First-principles data

Mo2CoIr5 in Amm2 by r²SCAN + spin-orbit coupling => magnetic anisotropy constant 0.32 MJ/m³, magnetic anisotropy energy 0.22 meV per magnetic atom
orthorhombic Ca2GeO4 (100) deposited on tetragonal PdSe (110) by r²SCAN+rVV10 => shortest distance across 2.98 Å, interface dipole -0.55 eV
Fe2SiO4 in R-3, T/K = 300 by r²SCAN+U => median free path (heat carriers) 28 nm, median speed (heat carriers) 3.7 km/s, median lifetime (heat carriers) 6.4 ps
ScVTe2O8 in P2_1/c, Te-on-vanadium antisite, Δμ at the growth limit of lowest defect ΔHf by r²SCAN+rVV10 with HSE06 band edges => formation energy with Fermi level in mid gap 1.38 eV